crystal	space group	case	theory	remark	density of states within about 0.2 eV of the Fermi level [states/eV per atom]	mean Fermi velocity [10⁵ m/s]	spin polarisation near the Fermi level [%]
CmO2	Fm-3m	under biaxial strain of -1.5% in the (111) plane, other dimensions fixed	EV93	doubtful	0.656	1.948	100